First-principles data

Q: What does DFT-r2SCAN give for YMn2Ga2 (space group I4/mmm)?
A: The shear modulus μ is 49 GPa and the Young's modulus E is 122 GPa.

Task: estimate the DFT-r2SCAN result for Ag2MgGeS4 (space group Pc).
Answer: bulk modulus B 59 GPa

Q: What does DFT-HSE06 give for scandium thiophosphate (space group Pnna)?
A: The computed E_gap is 3.10 eV.

Task: estimate the DFT-r2SCAN result for the (110) surface of Ti2Co3RhSn2 (space group Pn-3m).
Answer: E_surf 1.84 J/m2

Q: What does DFT-r2SCAN give for Mn4Ni3Cu8Al (space group P4/mmm) (remark: the magnetic order is undecided)?
A: The net spin moment is 0.00 μ_B/atom.

Task: estimate the r²SCAN+DMFT at 600 K with a fixed double counting result for Th2CoC2 (space group I4/mmm) (double counting: fixed, bands: r2scan, kelvin: 600).
Answer: minimum of the magnetic-ion character at the VBM and at the CBM (DMFT, 0 if gapless or if the gap is set by a wide band) 0.00 %

Task: estimate the G₀W₀@r²SCAN, before the exciton result for RbBaNbO4 (space group Pnma).
Answer: computed E_g (G0W0, no excitonic correction) 6.62 eV

Task: estimate the r²SCAN+rVV10 result for Sb4As2Te3 (space group P3m1).
Answer: ΔE_f -0.05 eV atom⁻¹

Task: estimate the DFT-r2SCAN result for Ni5Ga2P (space group Pbam).
Answer: mean atomic volume 11.3 Å3/atom

Task: estimate the r²SCAN+rVV10 result for CrTiNb2S4 (space group P2/c).
Answer: mean atomic volume 15.3 Å3/atom

Q: What does DFT-r2SCAN give for the (110) surface plane of aluminum vanadate (space group F-43m) (remark: may be polar)?
A: The E_surf is 1.99 J/m2.

Task: estimate the r²SCAN+rVV10 result for IrSF (space group P41).
Answer: mean atomic volume 14.9 Å3/atom

Task: estimate the DFT-r2SCAN result for LaAl4Si3 (space group R-3m).
Answer: net spin moment 0.00 μ_B/atom

Task: estimate the DFT-r2SCAN result for CaSn2Se4F2 (space group C2/m).
Answer: ΔE_f -1.57 eV atom⁻¹

Task: estimate the DFT-r2SCAN result for CaPtW3O12 (space group R-3).
Answer: net spin moment 0.00 μ_B/atom

Q: What does DFT-r2SCAN give for PbMg2O4 (space group Imma)?
A: The bulk modulus B is 136 GPa.

Q: What does r²SCAN+rVV10 give for Sn2NbSiS6 (space group P-1) (remark: the magnetic order is undecided)?
A: The net spin moment is 0.01 μ_B/atom.

Task: estimate the r²SCAN+rVV10 result for NaSc3Sb2O8 (space group P-3m1).
Answer: D_calc 3.79 g cm⁻³, decomposition energy ΔE_d (compound minus competing phases) 236 meV per atom and cohesive energy 5.62 eV atom⁻¹

Q: What does r²SCAN+rVV10 give for NbMoMn3P5 (space group P63mc)?
A: The computed E_gap is 0.00 eV.

Task: estimate the r²SCAN+rVV10 result for MgSiO2(CO3) (space group P21).
Answer: ΔE_f -2.37 eV atom⁻¹

Task: estimate the DFT-r2SCAN result for the (011) surface plane of cobalt monosilicide (space group P21/c) (no spin).
Answer: E_vac − E_F 4.82 eV
Experiment gives CoSi (P213) a work function of 4.87 eV (polycrystal).

Q: What does r²SCAN+rVV10 give for Hf2O3Se (space group R-3m)?
A: The net spin moment is 0.00 μ_B/atom.

Q: What does DFT-r2SCAN give for Cs2MgAu4 (space group Pnma)?
A: The ΔE_f is -0.32 eV atom⁻¹.

Q: What does DFT-r2SCAN give for Pa6GaSi (space group Fm-3m)?
A: The shear modulus μ is 50 GPa and the Young's modulus E is 131 GPa.